Computed values

| Crystal | Space group | Method | Barium electric field gradient (Vzz) [×10²¹ V/m²] | Ba quadrupolar asymmetry parameter ηQ | Ba NQCC (absolute value) [MHz] | Highest ν_NQR(Ba) [MHz] |
|---|---|---|---|---|---|---|
| Ba1 O12 Ti6 | C2/m, No. 12 | r2SCAN+U | 14.8 | 0.04 | 84.4 | 42.2 |